1. KHf2(PO4)3 in R-3c: evGW0 calculated E_gap 9.0 eV
2. Ge1 In2 Se1 in No. 122: r2SCAN+rVV10 calculated E_gap 0.2 eV
3. MgZn4Se5 in I-4: HSE06 calculated E_gap 2.6 eV
4. O7 Sn1 Ti1 Y2 in No. 74: HSE06 calculated E_gap 4.6 eV